DFT results

Formula	Space group	System	Functional	Result
PbZnSeTe	P3m1	-	SevenNet-l3i5 (machine-learned potential)	formation energy -0.4 eV per atom
molybdenum chromium boride (MoCrB8)	C2/m	-1.6% uniaxial strain along [010]	DFT (PBEsol)	density of states within about 0.2 eV of the Fermi level 0.090 states/eV per atom; energy relative to the unstrained cell 3.060 meV/atom; uniaxial stress, positive in tension -7.519 GPa